SOGGA run on ordered Cd0.2Hg0.8Se0.6Te0.4 (space group Imm2), biaxially strained by -0.8% in the (001) plane finished: energy relative to the unstrained cell = 0.526 meV/atom, mean in-plane stress, positive in tension = -0.327 GPa
HSE run on α′-Ag3In (space group Pm-3m), uniaxial ε_[111] = +1%, ε⊥ = 0 (remark: doubtful: the k-mesh, or the interpolation on it, may be too coarse) finished: energy relative to the unstrained cell = 0.863 meV/atom, uniaxial stress, positive in tension = 1.410 GPa
MACE-MPA-0 (machine-learned potential) run on InGaBAlP4 (space group Pm), ε_[001] = -2.4%, uniaxial finished: energy relative to the unstrained cell = 4.126 meV/atom, uniaxial stress, positive in tension = -2.745 GPa
Stillinger-Weber (force field) run on ordered Cd0.25Zn0.75Se0.5Te0.5 (space group Cm), (001)-plane biaxial strain: +3.6%, cell clamped out of plane finished: energy relative to the unstrained cell = 29.08 meV/atom, mean in-plane stress, positive in tension = 4.502 GPa
GGA-PBEsol run on zinc-blende CdSe, biaxially strained by -1.2% in the (110) plane finished: energy relative to the unstrained cell = 1.973 meV/atom, mean in-plane stress, positive in tension = -0.909 GPa
r²SCAN run on LaAgMo2O8 (lanthanum silver molybdenum oxide) (space group I-4), biaxially strained by +3% in the (001) plane finished: energy relative to the unstrained cell = 9.839 meV/atom, mean in-plane stress, positive in tension = 3.527 GPa
PET-MAD-S 1.6 (machine-learned potential) run on D023 Pd3In, biaxially strained by +1% in the (100) plane finished: energy relative to the unstrained cell = 1.577 meV/atom, mean in-plane stress, positive in tension = 1.506 GPa
GGA-PBEsol run on Rb2TlInO4 (rubidium thallium indium oxide) (space group P2/m), biaxially strained by -2% in the (010) plane finished: energy relative to the unstrained cell = 6.201 meV/atom, mean in-plane stress, positive in tension = -3.158 GPa
MACE-MPA-0 (machine-learned potential) run on BaMg5P4 (barium magnesium phosphide) (space group P-3m1), ε_[1-100] = +2.25%, uniaxial finished: energy relative to the unstrained cell = 1.478 meV/atom, uniaxial stress, positive in tension = 0.999 GPa
GFN1-xTB (tight binding) run on zinc-blende AlAs, (110)-plane biaxial strain: +1.5%, cell clamped out of plane finished: energy relative to the unstrained cell = 4.542 meV/atom, mean in-plane stress, positive in tension = 2.155 GPa
WC run on Rb2KInBr4 (space group P2/m), +2% uniaxial strain along [001], other dimensions held finished: energy relative to the unstrained cell = 1.148 meV/atom, uniaxial stress, positive in tension = 0.471 GPa
SevenNet-l3i5+D3(BJ) (machine-learned potential) run on Zn3Se2Te (space group Imm2), biaxially strained by -1.5% in the (001) plane finished: energy relative to the unstrained cell = 1.731 meV/atom, mean in-plane stress, positive in tension = -0.774 GPa
GGA-PBEsol run on Li2CdI4 (lithium cadmium iodide) (space group P-42m), biaxially strained by +1.2% in the (001) plane finished: energy relative to the unstrained cell = 0.251 meV/atom, mean in-plane stress, positive in tension = 0.107 GPa
PET-OMAD-S (machine-learned potential) run on PdNiGe (palladium nickel germanide) (space group P4/nmm), (110)-plane biaxial strain: +1.5%, cell clamped out of plane finished: energy relative to the unstrained cell = 7.301 meV/atom, mean in-plane stress, positive in tension = 5.657 GPa
PET-MAD-S 1.6 (machine-learned potential) run on Ag2Cu2TiTe4 (silver copper titanium telluride) (space group I-42m), biaxially strained by +0.75% in the (001) plane finished: energy relative to the unstrained cell = 0.529 meV/atom, mean in-plane stress, positive in tension = 0.422 GPa
BLYP run on InTaO4 (space group Cmmm), +3% shear strain between [010] and [100] finished: energy relative to the unstrained cell = 0.983 meV/atom, shear stress = 0.798 GPa
BEEF-vdW run on InAsS (space group P21/m), +0.8% uniaxial strain along [100] finished: energy relative to the unstrained cell = 0.043 meV/atom, uniaxial stress, positive in tension = 0.101 GPa
MS-B86bl run on cotunnite HfO2 (space group Pnma), -2.4% biaxial strain in the (001) plane finished: energy relative to the unstrained cell = 17.02 meV/atom, mean in-plane stress, positive in tension = -11.69 GPa
PET-OMat-S (machine-learned potential) run on intermetallic Mo2Cr3Fe (space group R-3m), uniaxial ε_[11-20] = +3%, ε⊥ = 0 finished: energy relative to the unstrained cell = 11.00 meV/atom, uniaxial stress, positive in tension = 8.725 GPa
GGA-PBEsol run on Ba4SeTe3 (space group Pmmm), -1.6% biaxial strain in the (001) plane finished: energy relative to the unstrained cell = 4.184 meV/atom, mean in-plane stress, positive in tension = -1.068 GPa
LDA run on open-framework Si (Si24), ε_[010] = +0.8%, uniaxial finished: energy relative to the unstrained cell = 0.764 meV/atom, uniaxial stress, positive in tension = 1.443 GPa
r²SCAN run on MgZn4S4Se (space group R3m), +3% biaxial strain in the (0001) plane, other dimensions held finished: energy relative to the unstrained cell = 18.50 meV/atom, mean in-plane stress, positive in tension = 4.448 GPa
PET-OMat-S (machine-learned potential) run on B2PSb (space group R3m), biaxially strained by +1.5% in the (11-20) plane finished: energy relative to the unstrained cell = 6.086 meV/atom, mean in-plane stress, positive in tension = 4.256 GPa
GGA-PBEsol run on ordered SrS0.5Se0.5 (space group P4/mmm), biaxially strained by -2.25% in the (110) plane finished: energy relative to the unstrained cell = 12.48 meV/atom, mean in-plane stress, positive in tension = -3.298 GPa